Simulation summary

crystal & symmetry & system & method & remark & result \\
\hline
Ti2HfBa3O9 & P-3m1 & - & DFT (r2SCAN) & - & cell parameter a 5.730 Å; unit-cell parameter c 7.025 Å \\
SnHgAg2Se4 & Pmn21 & - & optB86b-vdW & - & computed HOMO-LUMO gap 0.000 eV \\
ordered Mg2.5Zn0.5Ga2 (110) & P4/mmm & 7.0-Å-thick slab & DFT (r2SCAN) & doubtful & DOS near EF (about ±0.2 eV) 0.349 states/eV per atom \\
SnPd5Te2 & - & point defect V_Pd⁰ (10-fold site) in a sheet, 32-atom simulation cell, with respect to the elemental phases & SOGGA & doubtful: it includes the strain energy of another functional's geometry & ΔEf 1.40 eV \\
ordered LaAg2In0.5Ga1.5 & P-4m2 & point defect Si_In, on 1 of 4 sublattice sites & HISS & - & DOS near EF (about ±0.4 eV) 0.452 states/eV per atom \\
Al2Mn2WCrMo2 & P-4m2 & - & DFT-PBEsol & - & DOS near EF (about ±0.4 eV) 0.870 states/eV per atom; spin polarisation near the Fermi level -30.38 %; largest on-site spin moment 1.524 Bohr magnetons; energy relative to the composition-weighted average of MoCrMnAl and MoWMnAl in their F-43m forms 10.17 meV per atom \\
Heusler GaNi2Nb (110) & - & 4.2-Å-thick slab & DFT (r2SCAN) & - & surface energy per unit area 1.97 J/m² \\
AlAuTa2 (110) & P4/mmm & 8.1-Å-thick slab & DFT (LDA) & - & work function φ 4.34 eV \\
ordered Hf0.5Zr0.5GeAs & P4mm & point defect V_As⁰ (5-fold site), 24 atoms per supercell & HSE12 & - & DOS near EF (about ±0.4 eV) 0.280 states/eV per atom \\
CsMgZn3As3 & Pmm2 & - & mBJ & - & computed energy band gap 1.06 eV \\
Zn4Cu3La2Mg & P-4m2 & point defect V_Zn⁰ (site 2 of 3), 40 atoms per supercell & hybrid DFT (HSE06) & - & DOS near EF (about ±0.4 eV) 0.602 states/eV per atom \\
CuAg2BaF8 & I-4 & point defect Cu_i⁰, 24-atom simulation cell, with respect to the elemental phases & DFT (LDA) & doubtful: it includes the strain energy of another functional's geometry & ΔEf -1.60 eV \\